Simulation summary

We ran r2SCAN with half a core hole on an O atom (neighbours Ga at 1.88 Å (which has 4 O), Ga at 1.88 Å (5 O), In at 2.20 Å (5 O); 2.26 Å from the defect) at an O vacancy (charge +2; the missing O was bonded to 2 In and 2 Ga; nearest metals In at 2.0 Å, Ga at 2.3 Å, Ga at 2.4 Å, In at 2.5 Å and In at 3.5 Å) in amorphous oxide of In and Ga in the atomic ratio 1:2 (remark: such values missed their lab check; a learned potential made the glass) and found that its O K-edge onset energy relative to that of the same atom in the defect-free cell is -0.54 eV and its O K-edge NEXAFS centroid shift referenced to the same atom without the defect is 0.16 eV.
When an O atom (of a hydroxyl; neighbours In at 2.13 Å (which has 5 O), In at 2.14 Å (6 O); H at 0.965 Å; 0.96 Å from the defect) at interstitial H (charge +1; as a hydroxyl; nearest metals In at 2.6 Å, In at 2.7 Å, Zn at 3.0 Å, Zn at 3.6 Å and Zn at 3.8 Å) in low-density a-InGaZnO₄ (ρ = 4.75 g/cm³) is calculated with LAK with a full core hole on r2SCAN geometries (remark: such values missed their lab check; a learned potential made the glass), the O K-edge onset energy relative to that of the same atom in the defect-free cell is 1.59 eV and the O K-edge NEXAFS centroid shift referenced to the same atom without the defect is 0.79 eV.